transition-state theory on r²SCAN+rVV10 predicts that the reaction Si-O-H* + GaMe3 → Si-O-GaMe2* + CH4 (next cycle's ligand exchange; following O-H* + SiCl4 → O-SiCl3* + HCl and then O-SiCl3* + H2O → O-SiCl2(OH)* + HCl and then O-SiCl2(OH)* + H2O → O-SiCl(OH)2* + HCl and then O-SiCl(OH)2* + H2O → O-Si(OH)3* + HCl; the grafted Si is bonded to one O of the surface) on α-cristobalite SiO₂(101) with a single-silanol density of 4.9 nm⁻² (1.63 nm² surface cell) (remark: this method missed its lab check on barriers) has a log10(k/s⁻¹) from the adsorbed state at 300 °C of 7.2 and a log10(k/s⁻¹) from the adsorbed state at 400 °C of 8.0.